CdHgZn2Se4 (Pm); SevenNet-l3i5+D3(BJ) (machine-learned potential); Hill shear modulus: 15.26 GPa; Hill-averaged Young's modulus: 41.86 GPa; Poisson's ratio νH in the Hill approximation: 0.372; vL (polycrystal): 3.495 km s⁻¹; polycrystalline shear wave velocity: 1.578 km s⁻¹; Debye temperature derived from elastic moduli: 179.4 K
LuHfTi2N4 (P2/m); DFT (r2SCAN); calculated density: 9.622 g/cc; mean NN distance: 2.184 Å; cell parameter a: 5.412 Å; length of lattice vector b: 3.137 Å; c: 5.447 Å; angle β between the conventional lattice vectors a and c: 109.5 degrees
ZrTaHf6 (Amm2); HSEsol; calculated band-gap energy: 0.00 eV
Cs2RbFeF6 (I4/m), AFM, alternating (101) planes; DFT (r2SCAN) (remark: doubtful: it includes the strain energy of another functional's geometry); energy relative to the ferromagnetically initialized state: 0.10 meV per Fe atom
Ni2AgCuIn8 (P422); PET-OMat-S (machine-learned potential); E_f: -0.06 eV per atom
layered hexagonal MgMoN2, uniaxial strain ε = +1% along [11-20]; GLLB-SC; harmonic average of the effective mass of holes over crystal directions: 0.447 m0
Ta4Fe5Ge (P4/mmm); MACE-MPA-0 (machine-learned potential); E_f: -0.14 eV per atom
TiCu2Al (Fm-3m), +2.4% biaxial strain in the (111) plane; hybrid DFT (HSE06); calculated band-gap energy: 0.00 eV
ordered Mg0.5Cd0.5Se (P4/mmm); HISS; calculated Eg (direct): 1.872 eV; Hill shear modulus: 39.69 GPa; Hill-averaged Young's modulus: 100.5 GPa; C11: 125.0 GPa; C12: 44.42 GPa; C13: 44.93 GPa
URuAl5 (P4/mmm); GAM (remark: not the ground state); total magnetic moment per atom: 0.37 μB/atom
Lu2Si2Se7 (C2/m); MACE-MPA-0 (machine-learned potential); E_f: -0.87 eV per atom
TlCdSbBr6 (P312); DFT (PBEsol); cell volume per atom: 34.8 A^3/atom
IrGe2 (C2/m); DFT (PBEsol); cell volume per atom: 16.3 A^3/atom
BaIrPb (P4/nmm), P = 6 GPa; DFT (r2SCAN); cell parameter a: 4.546 Å; c: 7.662 Å; calculated density: 11.26 g/cc; mean NN distance: 2.939 Å; smallest first-neighbour distance of lead: 2.735 Å; largest Pb–ligand distance in the first coordination shell: 2.735 Å
Nb3Ga2 (P4/mbm), at the lattice parameters of Hf3Ga2; DFT (PBEsol); DOS near EF (about ±0.2 eV): 0.470 states/eV per atom
ZnO (P3m1), uniaxial strain ε = -2.4% along [11-20]; DFT (PBEsol); harmonic average of the effective mass of holes over crystal directions: 0.365 m0; median optical transition energy: 5.730 eV; total energy per atom referenced to zero strain: 2.589 meV per atom; stress along the uniaxial loading direction (positive for tension): -2.786 GPa [lab value: unstrained ZnO (wurtzite, P63mc): hole mass = 0.59 m_e]
Ag2Al2S2TeSe (P1), P1-ordered, unlike-pair fraction 67%; PET-OMat-S (machine-learned potential); cell volume per atom: 24.7 A^3/atom
Ti2TaMo5 (P4_2/mmc); DFT (LDA) (remark: doubtful: it includes the strain energy of another functional's geometry); E − E(I4/mmm ordering): 1.550 meV per atom
Ti6IrCo (I4/mmm); BEEF-vdW; DOS near EF (about ±0.2 eV): 1.198 states/eV per atom; spin polarization ratio near the Fermi energy: -0.22 %; maximum spin magnetic moment on a single atom: 0.972 μ_B
TiNi2 (Fd-3m); EAM (force field) (remark: without LO-TO splitting); maximum zone-center phonon frequency (no LO-TO splitting): 404 cm⁻¹
Co3PdNi2 (P2/m); DFT (PBEsol); total magnetic moment per atom: 1.15 μB/atom
W2Ir4CuNi (P4/nmm), biaxially strained by +3% in the (001) plane, cell otherwise fixed; DFT (r2SCAN); mean NN distance: 2.716 Å; smallest first-neighbour distance of nickel: 2.714 Å; largest Ni–ligand distance in the first coordination shell: 2.834 Å
Pb3ZnSnS5 (R3m); MACE-MPA-0 (machine-learned potential); E_f: -0.47 eV per atom
MgCdZnSe2S (P1), P1 order with 56% unlike pairs; DFT (r2SCAN); E_f: -1.04 eV per atom